With r²SCAN, we obtain for the (100) face of orthorhombic Ba2MgAsSb [Cmc21] (slab thickness = 9.5 Å) an ionization potential of 3.57 eV.

With TASK, we obtain for the (100) face of monoclinic LuBiO4 [P21/c] (slab thickness = 7.6 Å) an ionization potential of 5.63 eV.